Relaxed structures from a DFT study of an O vacancy near the interface of SiO2 on GaN(1-100)

They can include metastable forms and reference structures, such as a clean host or a free molecule. Learned potentials proposed many of the starting structures, and made any amorphous part.

A periodic cell (Ga80H4N80O69Si35, charge +1, net moment 1 μB), relaxed in r2SCAN:
268
Lattice="12.7344 0 0 0 10.3688 0 -0.7418 0.9081 25.2844" pbc="T T T"
N 10.889 4.729 0.414
Ga 10.902 2.747 0.587
N 4.568 4.856 0.63
Ga 1.392 8.053 0.602
N 10.855 9.908 0.625
N 1.465 10.044 0.6
Ga 1.403 2.809 0.687
N 7.706 4.622 0.699
N 1.393 4.761 0.672
Ga 7.735 8.029 0.698
Ga 10.927 7.959 0.667
Ga 4.591 2.896 0.803
Ga 4.549 8.078 0.817
N 4.622 10.03 0.83
Ga 7.731 2.708 0.946
N 7.697 9.998 0.903
Ga 12.52 0.251 1.491
Ga 12.481 5.437 1.475
N 12.507 2.201 1.567
Ga 9.331 5.375 1.552
Ga 2.964 5.491 1.602
N 9.338 7.324 1.632
N 12.548 7.388 1.586
Ga 9.35 0.223 1.717
Ga 2.986 0.293 1.697
N 2.98 2.243 1.683
N 9.407 2.168 1.722
Ga 6.165 5.437 1.659
N 2.916 7.432 1.676
N 6.159 7.38 1.69
Ga 6.148 0.277 1.841
N 6.111 2.216 1.833
Ga 12.51 2.828 3.411
N 2.971 4.815 3.439
N 9.347 4.779 3.421
N 12.504 4.791 3.35
Ga 12.533 8.013 3.425
N 12.528 9.977 3.369
Ga 9.373 2.826 3.519
Ga 2.968 2.859 3.504
N 6.153 4.806 3.498
Ga 2.94 8.03 3.506
Ga 6.159 8.004 3.528
Ga 9.349 7.977 3.47
N 9.354 9.934 3.52
N 2.967 9.986 3.502
Ga 6.15 2.857 3.608
N 6.15 9.952 3.612
Ga 1.351 5.431 4.342
Ga 10.946 5.422 4.347
Ga 10.965 0.225 4.377
Ga 1.352 0.252 4.369
N 1.355 2.208 4.376
N 7.777 2.188 4.446
N 10.963 2.182 4.408
Ga 4.548 5.445 4.405
Ga 7.769 5.424 4.394
N 1.354 7.382 4.416
N 4.54 7.39 4.428
N 7.763 7.368 4.426
N 10.958 7.371 4.389
Ga 4.542 0.249 4.46
Ga 7.773 0.229 4.452
N 4.538 2.203 4.458
Ga 1.364 2.833 6.213
Ga 10.943 2.826 6.232
N 1.365 4.788 6.196
N 4.563 4.792 6.245
N 7.764 4.781 6.237
N 10.938 4.782 6.202
Ga 10.958 8.005 6.232
N 1.37 9.97 6.213
N 10.953 9.958 6.221
Ga 4.556 2.839 6.271
Ga 7.769 2.827 6.268
Ga 1.372 8.015 6.251
Ga 4.55 8.014 6.269
Ga 7.76 8.006 6.261
N 4.55 9.964 6.277
N 7.762 9.957 6.276
N 2.952 2.189 7.141
Ga 2.954 5.428 7.138
Ga 12.518 5.421 7.147
N 6.165 2.188 7.165
N 9.359 2.185 7.18
N 12.521 2.186 7.152
Ga 6.169 5.421 7.156
Ga 9.359 5.414 7.154
N -0.197 7.372 7.207
N 2.955 7.379 7.205
N 6.152 7.371 7.175
N 9.369 7.365 7.16
Ga -0.204 10.6 7.152
Ga 2.951 10.604 7.159
Ga 6.155 10.6 7.163
Ga 9.366 10.598 7.153
Ga -0.221 2.827 8.972
Ga 2.966 2.827 8.957
Ga 6.171 2.828 8.99
Ga 9.344 2.821 9.013
N -0.22 4.783 8.998
N 2.961 4.785 8.976
N 6.178 4.781 9.004
N 9.357 4.771 9.004
Ga 6.151 8.003 9.011
Ga 9.375 8.004 8.986
N -0.202 9.955 8.989
N 2.962 9.959 8.992
N 6.151 9.953 8.991
N 9.357 9.958 8.988
Ga -0.177 8.007 9.054
Ga 2.963 8.014 9.056
N 1.374 2.165 9.849
N 4.568 2.171 9.862
N 10.936 2.186 9.934
Ga 1.375 5.446 9.902
Ga 4.564 5.428 9.879
Ga 7.777 5.391 9.944
N 7.774 7.342 9.872
Ga 1.383 10.57 9.926
Ga 4.555 10.579 9.907
Ga 7.745 10.605 9.876
Ga 10.947 10.595 9.9
N 7.745 2.194 9.953
Ga 10.929 5.402 9.953
N 4.556 7.377 9.988
N 10.957 7.353 9.956
N 1.406 7.389 10.08
Ga 1.39 2.863 11.612
Ga 4.553 2.83 11.652
N 1.367 4.824 11.719
N 4.57 4.787 11.691
Ga 7.789 8.004 11.656
N 4.537 9.941 11.736
N 10.949 9.935 11.72
N 7.736 9.952 11.681
Ga 7.719 2.812 11.805
Ga 10.938 2.834 11.757
N 7.8 4.755 11.823
N 10.908 4.782 11.822
Ga 4.587 8.005 11.847
Ga 10.961 7.986 11.771
N 1.391 9.922 11.756
Ga 1.425 8.002 12.001
N 2.951 2.216 12.517
N -0.157 2.14 12.585
N 9.343 2.126 12.639
N 6.264 7.315 12.626
Ga 9.334 10.561 12.596
N 6.092 2.115 12.713
Ga -0.202 5.372 12.738
Ga 2.99 5.4 12.659
Ga 6.153 5.359 12.663
N 9.338 7.377 12.682
Ga -0.199 10.53 12.671
Ga 6.143 10.517 12.662
Ga 2.964 10.601 12.716
Ga 9.353 5.392 12.849
N -0.23 7.323 12.908
N 3.115 7.351 13.114
H 9.371 2.418 13.617
Si 0.046 2.775 14.187
Si 2.888 2.848 14.156
O 2.871 4.434 14.164
O 6.018 4.378 14.201
O 6.14 9.527 14.203
O 9.206 9.753 14.206
H 2.864 10.292 14.196
Si 5.75 2.807 14.301
O -0.204 4.347 14.258
Si 6.398 7.95 14.269
Si 9.246 8.157 14.275
O -0.27 9.633 14.273
Si 12.166 8.076 14.506
O 9.471 4.824 14.667
O 1.486 2.288 14.773
O 4.268 2.34 14.821
Si 3.652 7.471 14.884
O 7.857 7.568 14.911
O 11.59 1.962 14.978
O 5.233 7.074 14.968
O 10.631 7.702 14.964
O 6.666 2.105 15.418
O 3.686 8.925 15.649
O 0.239 7.42 15.735
O 2.897 6.44 15.872
Si 9.252 4.624 16.232
Si 11.451 2.152 16.535
O 7.8 4.091 16.65
O 10.112 3.18 16.828
Si 7.053 2.675 16.858
O 0.036 2.744 17.172
Si 3.902 9.22 17.244
O 9.68 5.718 17.311
O 10.741 0.983 17.426
O 8.061 1.489 17.361
Si 0.152 7.626 17.351
Si 2.846 6.463 17.502
O 0.385 9.218 17.57
O 2.782 10.342 17.598
Si 9.477 1.887 17.899
O 1.301 6.653 17.949
O 5.283 9.736 17.938
O 6.008 2.955 18.017
O 3.674 7.778 17.964
O 11.519 7.266 18.1
O 3.495 5.166 18.217
Si 1.444 10.047 18.457
Si 10.145 6.609 18.599
Si 0.453 2.591 18.747
O 9.026 7.732 18.938
O 0.831 1.059 19.006
O 1.605 3.622 19.004
O 9.424 2.347 19.403
Si 3.074 4.097 19.37
Si 5.605 2.577 19.544
O 4.013 2.796 19.485
Si 5.622 9.899 19.544
O 11.925 3.064 19.61
O 1.829 9.087 19.665
O 6.005 1.065 19.849
O 6.961 9.063 19.907
O 10.395 5.747 19.963
Si 8.374 8.362 20.32
Si 10.684 2.494 20.454
O 4.316 9.581 20.471
O 6.324 3.47 20.688
O 3.063 4.725 20.843
Si 2.915 8.817 20.815
O 11.076 1.039 20.945
O 3.289 7.266 20.867
O 9.493 9.366 20.973
O 8.151 5.277 21.141
O 5.449 5.858 21.22
Si 9.762 5.155 21.347
O 10.2 3.596 21.503
Si 6.65 4.805 21.54
Si 3.847 5.938 21.534
O 12.076 9.032 21.743
Si 10.776 10.017 21.726
O 2.073 9.178 22.136
O 10.344 5.846 22.709
Si 0.591 9.311 22.786
O 3.451 5.854 23.107
O 0.316 10.893 23.118
O 6.666 4.688 23.157
O 10.511 10.486 23.238
O 2.631 0.909 23.845
O 8.205 11.052 23.82
O 8.254 6.602 23.932
O 5.427 11.092 23.886
Si 9.86 6.508 24.121
O 5.619 6.833 24.123
O 0.543 8.441 24.142
Si 9.74 1.057 24.267
Si 1.098 1.307 24.267
O 10.078 2.625 24.349
Si 6.881 5.859 24.254
O 0.785 2.87 24.365
Si 4.028 6.656 24.377
O 10.4 7.979 24.366
Si 6.859 1.186 24.546
Si 4.031 1.32 24.505
O 4.078 2.917 24.542
O 3.477 8.14 24.524
H 7.042 8.732 24.475
O 6.961 2.76 24.66
H 0.686 6.008 24.99

A periodic cell (Ga80H4N80O69Si35, charge +1, net moment 1 μB), relaxed in r2SCAN:
268
Lattice="12.7344 0 0 0 10.3688 0 -0.7418 0.9081 25.2844" pbc="T T T"
N 10.892 4.727 0.412
Ga 10.904 2.745 0.582
N 4.572 4.855 0.639
Ga 1.393 8.061 0.597
N 10.853 9.908 0.63
N 1.462 10.054 0.6
Ga 1.404 2.815 0.698
N 7.708 4.622 0.694
N 1.396 4.766 0.676
Ga 7.734 8.028 0.697
Ga 10.929 7.96 0.671
Ga 4.592 2.896 0.809
Ga 4.55 8.075 0.811
N 4.621 10.029 0.83
Ga 7.73 2.709 0.946
N 7.696 9.998 0.901
Ga 12.519 0.253 1.495
Ga 9.333 5.375 1.549
Ga 12.482 5.439 1.475
N 12.506 2.203 1.57
Ga 2.966 5.494 1.605
N 9.337 7.323 1.631
N 12.552 7.391 1.587
Ga 9.347 0.224 1.718
Ga 2.985 0.293 1.698
N 2.982 2.244 1.688
N 9.407 2.168 1.719
Ga 6.169 5.436 1.661
N 2.916 7.436 1.672
N 6.158 7.379 1.69
Ga 6.148 0.276 1.841
N 6.112 2.215 1.835
Ga 12.509 2.83 3.414
N 2.972 4.816 3.441
N 9.348 4.779 3.419
N 12.505 4.792 3.351
Ga 12.535 8.014 3.426
N 12.528 9.978 3.372
Ga 9.373 2.826 3.518
Ga 2.968 2.86 3.508
N 6.154 4.805 3.499
Ga 2.941 8.031 3.504
Ga 6.159 8.003 3.528
Ga 9.349 7.976 3.47
N 9.353 9.934 3.52
N 2.967 9.987 3.503
Ga 6.151 2.856 3.61
N 6.15 9.952 3.613
Ga 1.352 5.432 4.343
Ga 10.946 5.422 4.347
Ga 10.964 0.225 4.378
Ga 1.353 0.252 4.371
N 1.355 2.208 4.378
N 7.778 2.187 4.447
N 10.962 2.182 4.409
Ga 4.549 5.445 4.406
Ga 7.77 5.423 4.394
N 1.356 7.382 4.417
N 4.54 7.39 4.428
N 7.764 7.367 4.426
N 10.959 7.371 4.389
Ga 4.542 0.249 4.461
Ga 7.772 0.229 4.453
N 4.539 2.203 4.46
Ga 1.364 2.832 6.215
Ga 10.942 2.825 6.233
N 1.365 4.788 6.197
N 4.563 4.791 6.246
N 7.765 4.78 6.238
N 10.938 4.781 6.202
Ga 10.958 8.004 6.232
N 1.37 9.97 6.214
N 10.953 9.957 6.222
Ga 4.556 2.838 6.274
Ga 7.769 2.826 6.269
Ga 1.373 8.014 6.252
Ga 4.55 8.013 6.269
Ga 7.761 8.005 6.261
N 4.55 9.963 6.278
N 7.762 9.956 6.278
N 2.952 2.188 7.143
Ga 2.954 5.426 7.139
Ga 12.518 5.42 7.148
N 6.166 2.187 7.167
N 9.359 2.183 7.182
N 12.521 2.184 7.154
Ga 6.169 5.42 7.157
Ga 9.359 5.413 7.155
N -0.197 7.371 7.207
N 2.955 7.378 7.206
N 6.152 7.37 7.176
N 9.369 7.364 7.16
Ga -0.204 10.598 7.154
Ga 2.951 10.602 7.16
Ga 6.155 10.599 7.164
Ga 9.366 10.597 7.154
Ga -0.222 2.824 8.974
Ga 2.964 2.826 8.958
Ga 6.17 2.826 8.991
Ga 9.345 2.819 9.015
N -0.221 4.781 8.999
N 2.959 4.783 8.977
N 6.178 4.779 9.004
N 9.357 4.769 9.004
Ga 6.151 8.002 9.012
Ga 9.375 8.002 8.986
N -0.202 9.952 8.991
N 2.962 9.957 8.993
N 6.152 9.951 8.992
N 9.357 9.956 8.99
Ga -0.177 8.005 9.054
Ga 2.964 8.013 9.056
N 1.373 2.163 9.851
N 4.567 2.169 9.863
N 10.936 2.183 9.937
Ga 1.374 5.443 9.904
Ga 4.563 5.426 9.879
Ga 7.777 5.39 9.944
N 7.774 7.341 9.873
Ga 1.383 10.568 9.928
Ga 4.555 10.577 9.908
Ga 7.746 10.603 9.878
Ga 10.948 10.592 9.903
N 7.745 2.192 9.954
Ga 10.929 5.398 9.955
N 10.956 7.35 9.955
N 4.556 7.375 9.989
N 1.407 7.386 10.081
Ga 1.388 2.859 11.616
Ga 4.55 2.829 11.652
N 1.366 4.82 11.721
N 4.568 4.785 11.69
Ga 7.791 8.002 11.657
N 4.537 9.94 11.737
N 10.949 9.931 11.722
N 7.737 9.95 11.684
Ga 7.719 2.81 11.805
Ga 10.939 2.829 11.761
N 7.798 4.753 11.822
N 10.907 4.777 11.824
Ga 4.587 8.004 11.849
Ga 10.962 7.981 11.77
N 1.392 9.918 11.758
Ga 1.425 7.998 12.001
N 2.949 2.214 12.521
N -0.156 2.135 12.592
N 9.342 2.123 12.642
N 6.266 7.315 12.627
Ga 9.335 10.558 12.599
N 6.091 2.115 12.711
Ga -0.204 5.364 12.742
Ga 2.989 5.398 12.66
Ga 6.152 5.359 12.66
N 9.339 7.372 12.683
Ga -0.198 10.524 12.674
Ga 6.144 10.517 12.662
Ga 2.964 10.598 12.718
Ga 9.35 5.385 12.852
N -0.23 7.315 12.903
N 3.117 7.349 13.118
H 9.367 2.417 13.619
Si 0.046 2.766 14.197
Si 2.887 2.847 14.16
O 2.865 4.433 14.165
O 6.009 4.382 14.198
O 6.144 9.528 14.205
O 9.213 9.748 14.209
H 2.865 10.288 14.198
Si 5.747 2.811 14.296
O -0.213 4.338 14.262
Si 6.402 7.952 14.27
Si 9.251 8.152 14.276
O -0.263 9.621 14.274
Si 12.17 8.064 14.502
O 9.451 4.803 14.665
O 1.488 2.288 14.786
O 4.269 2.34 14.822
Si 3.655 7.468 14.888
O 7.86 7.569 14.914
O 11.604 1.937 14.985
O 5.238 7.079 14.972
O 10.635 7.694 14.965
O 6.669 2.115 15.412
O 0.251 7.394 15.718
O 3.68 8.92 15.659
O 2.913 6.428 15.875
Si 9.243 4.589 16.231
Si 11.419 2.119 16.539
O 7.781 4.096 16.668
O 10.069 3.124 16.793
Si 7.026 2.683 16.861
O -0.026 2.719 17.225
O 9.704 5.677 17.305
Si 0.169 7.598 17.334
Si 3.908 9.211 17.253
O 10.707 0.931 17.408
O 8.004 1.477 17.376
Si 2.861 6.446 17.504
O 0.413 9.187 17.553
O 2.795 10.336 17.623
Si 9.439 1.817 17.9
O 1.31 6.623 17.941
O 5.296 9.727 17.934
O 5.956 2.956 18.003
O 3.683 7.765 17.969
O 11.53 7.258 18.078
O 3.503 5.15 18.227
Si 1.451 10.013 18.465
Si 10.154 6.602 18.571
Si 0.444 2.542 18.782
O 9.024 7.73 18.857
O 0.794 0.999 19.025
O 1.66 3.517 18.957
O 9.44 2.414 19.356
Si 3.066 4.103 19.396
Si 5.636 9.91 19.538
Si 5.656 2.602 19.561
O 4.076 2.874 19.634
O 11.977 3.03 19.723
O 1.848 9.042 19.663
Si 8.596 9.074 19.676
O 6.038 1.075 19.832
O 6.972 9.042 19.918
O 10.398 5.777 19.953
Si 10.649 2.51 20.465
O 4.325 9.616 20.461
O 6.483 3.465 20.656
O 2.913 4.802 20.83
Si 2.934 8.841 20.829
O 10.919 1.017 20.942
O 3.35 7.311 20.948
O 9.495 9.181 21.049
O 8.141 5.426 21.138
O 5.389 5.75 21.208
Si 9.744 5.206 21.334
O 10.128 3.628 21.483
Si 6.681 4.819 21.524
Si 3.804 5.919 21.556
O 12.09 9.063 21.728
Si 10.745 9.982 21.741
O 2.079 9.246 22.126
O 10.347 5.863 22.705
Si 0.596 9.353 22.778
O 6.72 4.689 23.141
O 3.428 5.816 23.132
O 0.302 10.932 23.114
O 10.502 10.453 23.255
O 8.204 11.057 23.819
O 2.623 0.921 23.851
O 8.259 6.627 23.947
O 5.423 11.094 23.884
Si 9.866 6.516 24.121
O 5.615 6.807 24.101
O 0.554 8.476 24.129
Si 6.895 5.858 24.247
Si 9.74 1.05 24.271
Si 1.093 1.327 24.271
O 10.09 2.616 24.346
O 0.787 2.89 24.371
Si 4.027 6.64 24.38
O 10.423 7.978 24.376
Si 6.856 1.188 24.545
Si 4.029 1.324 24.506
O 4.08 2.921 24.546
O 3.483 8.128 24.52
H 7.022 8.73 24.474
O 6.953 2.762 24.66
H 0.69 6.004 24.991

A periodic cell (Ga80H4N80O69Si35, charge +2), relaxed in r2SCAN:
268
Lattice="12.7344 0 0 0 10.3688 0 -0.7418 0.9081 25.2844" pbc="T T T"
N 10.893 4.744 0.409
Ga 10.899 2.759 0.591
N 4.577 4.855 0.632
Ga 1.385 8.067 0.601
N 10.84 9.923 0.63
N 1.45 10.058 0.588
Ga 1.399 2.822 0.691
N 7.715 4.63 0.684
N 1.394 4.772 0.669
Ga 7.727 8.033 0.696
Ga 10.923 7.973 0.676
Ga 4.588 2.895 0.802
Ga 4.546 8.075 0.798
N 4.612 10.03 0.815
Ga 7.724 2.714 0.945
N 7.687 10.002 0.892
Ga 12.514 0.264 1.498
Ga 12.487 5.447 1.481
N 12.501 2.212 1.564
Ga 9.332 5.385 1.557
Ga 2.966 5.496 1.599
N 9.332 7.333 1.624
N 12.545 7.4 1.581
Ga 9.333 0.233 1.725
Ga 2.979 0.296 1.691
N 2.975 2.246 1.677
N 9.4 2.177 1.714
Ga 6.168 5.439 1.661
N 2.913 7.438 1.657
N 6.153 7.381 1.68
Ga 6.137 0.279 1.835
N 6.106 2.219 1.828
N 12.504 4.797 3.346
Ga 12.507 2.835 3.413
N 2.971 4.818 3.432
N 9.347 4.784 3.416
Ga 12.532 8.02 3.426
N 12.524 9.983 3.365
Ga 9.369 2.831 3.518
Ga 2.965 2.862 3.501
N 6.154 4.807 3.492
Ga 2.94 8.033 3.496
Ga 6.155 8.007 3.523
Ga 9.345 7.982 3.47
N 9.348 9.939 3.518
N 2.963 9.989 3.492
Ga 6.146 2.858 3.606
N 6.145 9.954 3.603
Ga 1.353 5.435 4.34
Ga 10.946 5.427 4.346
Ga 10.961 0.23 4.376
Ga 1.351 0.256 4.366
N 1.353 2.211 4.37
N 7.774 2.191 4.44
N 10.959 2.186 4.403
Ga 4.547 5.447 4.4
Ga 7.767 5.427 4.392
N 1.355 7.386 4.407
N 4.537 7.391 4.418
N 7.759 7.37 4.418
N 10.956 7.376 4.382
Ga 7.766 0.232 4.45
Ga 4.537 0.251 4.455
N 4.535 2.205 4.451
Ga 1.364 2.834 6.21
Ga 10.942 2.828 6.229
N 1.366 4.79 6.19
N 4.562 4.793 6.237
N 7.764 4.782 6.231
N 10.939 4.784 6.196
Ga 1.373 8.017 6.245
Ga 10.957 8.007 6.228
N 1.37 9.972 6.206
N 10.952 9.96 6.216
Ga 4.555 2.84 6.266
Ga 7.768 2.828 6.264
Ga 4.548 8.015 6.262
Ga 7.758 8.008 6.255
N 4.548 9.964 6.27
N 7.76 9.958 6.271
N 2.951 2.189 7.136
N 12.521 2.186 7.147
Ga 2.954 5.428 7.133
Ga 6.168 5.422 7.148
Ga 9.36 5.416 7.147
Ga 12.52 5.422 7.141
Ga -0.204 10.601 7.147
Ga 9.365 10.599 7.147
N 6.164 2.189 7.158
N 9.359 2.186 7.174
N -0.197 7.373 7.198
N 2.955 7.379 7.198
N 6.15 7.371 7.167
N 9.367 7.366 7.151
Ga 2.95 10.604 7.154
Ga 6.152 10.601 7.157
Ga -0.219 2.826 8.966
Ga 2.967 2.827 8.95
Ga 6.171 2.828 8.981
Ga 9.347 2.821 9.006
N -0.217 4.782 8.991
N 2.962 4.784 8.972
N 6.178 4.78 8.995
N 9.359 4.77 8.996
Ga -0.176 8.007 9.044
Ga 2.964 8.014 9.048
Ga 6.15 8.004 9.001
Ga 9.374 8.005 8.976
N -0.2 9.954 8.984
N 2.963 9.958 8.987
N 6.152 9.953 8.985
N 9.358 9.959 8.983
N 1.376 2.164 9.846
N 4.569 2.17 9.856
N 7.747 2.193 9.944
N 10.939 2.186 9.93
Ga 1.376 5.444 9.897
Ga 4.566 5.427 9.871
Ga 7.777 5.392 9.928
Ga 10.932 5.4 9.941
N 7.773 7.343 9.863
N 10.957 7.351 9.945
Ga 1.385 10.569 9.92
Ga 4.556 10.579 9.9
Ga 7.746 10.605 9.867
Ga 10.95 10.595 9.893
N 4.557 7.376 9.982
N 1.407 7.387 10.074
Ga 4.556 2.83 11.642
Ga 1.397 2.859 11.607
Ga 7.788 8.007 11.643
N 1.37 4.821 11.718
N 4.574 4.787 11.685
N 4.539 9.942 11.731
N 10.953 9.935 11.716
N 7.738 9.953 11.676
Ga 7.725 2.812 11.79
Ga 10.945 2.83 11.752
N 7.799 4.755 11.807
N 10.912 4.778 11.813
Ga 4.59 8.007 11.836
Ga 10.962 7.987 11.754
N 1.395 9.92 11.754
Ga 1.424 8 11.987
N 2.957 2.216 12.519
N -0.149 2.135 12.589
N 9.348 2.126 12.634
Ga 2.994 5.399 12.648
N 6.267 7.316 12.623
Ga 9.336 10.561 12.587
N 6.099 2.117 12.704
Ga -0.202 5.363 12.732
Ga 6.157 5.36 12.651
N 9.338 7.38 12.671
Ga -0.195 10.523 12.668
Ga 6.146 10.518 12.653
Ga 2.968 10.599 12.711
Ga 9.351 5.398 12.812
N -0.232 7.315 12.893
N 3.119 7.352 13.111
H 9.367 2.418 13.612
Si 0.069 2.77 14.185
Si 2.906 2.854 14.153
O 2.889 4.44 14.16
O 6.04 4.382 14.199
O 6.141 9.532 14.202
O 9.214 9.754 14.202
H 2.871 10.292 14.193
Si 5.763 2.811 14.283
O -0.216 4.337 14.261
Si 6.402 7.956 14.26
Si 9.248 8.157 14.261
O -0.262 9.618 14.272
Si 12.163 8.062 14.483
O 9.448 4.84 14.644
O 1.508 2.304 14.79
O 4.287 2.347 14.821
Si 3.654 7.467 14.868
O 7.861 7.575 14.912
O 11.658 1.922 15.007
O 5.237 7.087 14.974
O 10.629 7.698 14.962
O 6.687 2.109 15.405
O 0.235 7.377 15.705
O 3.672 8.915 15.666
O 2.901 6.431 15.855
Si 9.248 4.614 16.194
Si 11.483 2.123 16.55
O 7.812 4.088 16.677
Si 7.037 2.679 16.847
O 10.124 3.173 16.754
O 0.006 2.72 17.294
O 9.695 5.691 17.304
Si 0.177 7.587 17.31
Si 3.903 9.177 17.254
O 10.711 0.987 17.439
O 8.044 1.499 17.39
Si 2.853 6.418 17.477
O 0.431 9.169 17.544
O 2.814 10.312 17.669
Si 9.474 1.956 17.845
O 1.299 6.595 17.924
O 5.97 2.945 17.996
O 3.685 7.728 17.968
O 5.301 9.69 17.956
O 11.523 7.289 18.083
O 3.484 5.106 18.183
Si 1.459 9.969 18.485
Si 10.201 6.554 18.566
Si 0.473 2.49 18.846
O 9.011 7.685 18.913
O 1.728 3.407 19.032
O 0.776 0.934 19.068
O 9.463 2.53 19.311
Si 3.096 4.109 19.409
Si 5.573 9.956 19.542
Si 5.73 2.629 19.57
O 4.171 2.95 19.731
O 1.855 8.967 19.664
O 6.092 1.078 19.823
O 12.022 2.986 19.813
O 10.432 5.771 19.963
Si 8.433 8.611 20.042
O 6.928 9.028 19.967
Si 10.629 2.524 20.464
O 4.284 9.705 20.474
O 6.632 3.467 20.627
O 2.885 4.897 20.786
O 10.765 0.985 20.883
Si 2.93 8.848 20.852
O 3.495 7.376 21.015
O 8.165 5.535 21.116
O 9.43 9.162 21.114
O 5.407 5.691 21.192
Si 9.763 5.215 21.357
O 10.099 3.631 21.495
Si 6.733 4.82 21.518
Si 3.831 5.927 21.567
O 12.053 9.076 21.721
Si 10.738 10.012 21.779
O 2.044 9.246 22.121
O 10.364 5.887 22.708
Si 0.572 9.361 22.786
O 6.804 4.682 23.123
O 3.433 5.793 23.13
O 0.282 10.943 23.097
O 10.488 10.49 23.266
O 2.607 0.923 23.834
O 8.188 11.071 23.807
O 8.268 6.646 23.925
O 5.41 11.099 23.867
Si 9.872 6.533 24.137
O 5.619 6.774 24.053
O 0.528 8.482 24.125
Si 6.915 5.857 24.244
Si 9.712 1.079 24.293
Si 1.079 1.334 24.265
O 10.065 2.642 24.342
O 0.768 2.896 24.358
Si 4.034 6.629 24.376
O 10.412 8.007 24.362
Si 6.837 1.195 24.543
Si 4.013 1.326 24.496
O 4.062 2.923 24.532
O 3.499 8.122 24.5
H 7.002 8.729 24.47
O 6.929 2.769 24.656
H 0.686 6.011 24.985
